When BaF2 (fluorite type, Fm-3m) is measured, the formation enthalpy is -287 kcal/mol (298 K). At the DFT-HSE06 level, hexagonal BaF2 (space group P6_3/mmc) (remark: doubtful: it includes the strain energy of another functional's geometry) shows an enthalpy of formation of -3.91 eV/atom. According to rMS-RPBEl, monoclinic VPb2Cl6 (space group C2/m) (remark: doubtful: it includes the strain energy of another functional's geometry) has an enthalpy of formation of -1.05 eV/atom. At the PET-OMAD-S (machine-learned potential) level, monoclinic ordered Cs0.25Rb0.75Te (space group Pm) shows an enthalpy of formation of -0.82 eV/atom. In experiments on NiTe2 (P-3m1), the formation enthalpy is -21 kcal/mol, or -0.304 eV/atom (298 K). According to DFT (LDA), orthorhombic NiTe2 (space group Pnnm) has an enthalpy of formation of -0.12 eV/atom. According to DFT-PBEsol, monoclinic SrCa4CdS6 (space group C2/m) has an enthalpy of formation of -1.92 eV/atom. According to MACE-MPA-0 (machine-learned potential), tetragonal Ni2Cu2InSn (space group I4mm) has an enthalpy of formation of -0.08 eV/atom. According to rSCAN, Mg2PtAg (space group Fm-3m) (remark: doubtful: it includes the strain energy of another functional's geometry) has an enthalpy of formation of -0.58 eV/atom. At the mBEEF level, rhombohedral Ba2AuN (space group R3m) shows an enthalpy of formation of -0.71 eV/atom. At the OFR2 level, BaYZn (space group P4/mmm) (remark: doubtful: it includes the strain energy of another functional's geometry) shows an enthalpy of formation of -0.06 eV/atom. At the DFT (LDA) level, tetragonal ordered Rb0.5K0.5NbO3 (space group I4mm) (remark: doubtful: it includes the strain energy of another functional's geometry) shows an enthalpy of formation of -2.85 eV/atom. At the rMS-RPBEl level, tetragonal Rb2KIrCl6 (space group I4/m) shows an enthalpy of formation of -1.31 eV/atom. At the PET-MAD-S 1.6 (machine-learned potential) level, RaSnF6 (space group R-3) shows an enthalpy of formation of -3.41 eV/atom.